[PBEsol+SOC] Pt2B (space group P6_3/mmc, #194): DOS near EF (about ±0.4 eV) = 0.509 states/eV per atom
[LDA] Pt6Rh2Ru (space group C2/m, #12), (100) facet, thickness t = 8.2 Å: DOS near EF (about ±0.2 eV) = 1.925 states/eV per atom
[r2SCAN] In9AgNi5 (space group P31m, #157), cadmium atom occupying an indium lattice site (Cd_{In}) (next to 1 Ag, 6 In and 4 Ni), x_Cd = 5.56%: lattice constant a = 7.654 angstrom, c-axis length = 5.401 angstrom, ⟨dNN⟩ (dopant site, 11-fold coordination) = 2.953 angstrom, volume change per atom = -0.120 %
[PBEsol] La5NiTe2 (space group Pbam), (100) surface, 12.1 Å film: surface energy γ = 0.76 J/m²
[r2SCAN] ZnCuScMg (space group F-43m, #216), neutral magnesium-on-copper antisite defect (Mg_{Cu}), supercell of 32 atoms: mean outward relaxation of the nearest neighbours around the defect = 0.102 angstrom, greatest distance moved by any host atom = 0.120 angstrom
[v2-sregTM] V3WTa2C6 (space group P-1, #2), chromium atom occupying a vanadium lattice site (Cr_{V}) (site 2 of 2), 1 in every 6 substituted: DOS near EF (about ±0.4 eV) = 0.439 states/eV per atom, spin polarization P close to the Fermi level = 0.29 %, total spin magnetic moment of the cell = 1.39 Bohr magnetons, largest atomic spin magnetic moment = 1.888 Bohr magnetons
[MACE-MPA-0 (machine-learned potential)] lutetium oxyselenide (space group P6_3/mmc, #194), (11-20) facet, thickness t = 7.4 Å: surface energy γ = 1.13 J/m²
[PBEsol] Al4Mo11Nb (space group I-42m, #121), neutral niobium-on-molybdenum antisite defect (Nb_{Mo}) (site 3 of 3), supercell of 32 atoms (remark: doubtful: the average over energy may be far from the value at the Fermi level itself, and can even change the other way): DOS near EF (about ±0.4 eV) = 0.415 states/eV per atom